Formula, System, Functional, Remark, "Core-level Mo 3d5/2 binding energy (from the Fermi level, calibrated to one measured line) [eV]", Core-level Mo 3d5/2 binding-energy shift (relative to the substrate's own line) [eV]
bare Mo(110) slab, "surface Mo atom (bonded to H and 10 Mo, and to C of the adsorbate; level with the adsorbate-free surface's top heavy atom; one of 2 alike) beside intact adsorbed Pt(MeCp)Me3, surface coverage 0.89 nm⁻²", RPBE ΔSCF on r2SCAN+rVV10 geometries, "its lab check passed, but had no case like this; partly dissociated, with a bond stretched by over 18%", 227.60, -0.29